Computed values

When the step along [0001] on the (10-10) surface of Co (space group P63/mmc) (unreconstructed, terrace ending in a close pair of planes, one layer high, from the vicinal (3-1-20) surface with terraces 6.1 Å wide, lowest-energy edge termination in PBEsol, whose least coordinated atom is Co with 7 neighbours, for the Co atom with 10 neighbours within 2.92 Å) is calculated with DFT-PBEsol, the atomic shift from the bulk-truncated position perpendicular to the vicinal plane (positive toward the vacuum) is 0.01 Å, the average change from bulk in the lengths of bonds to neighboring atoms is -0.6 %, the centre of the occupied d band (εd − EF) is -2.21 eV and the atomic moment μat is 1.68 μB.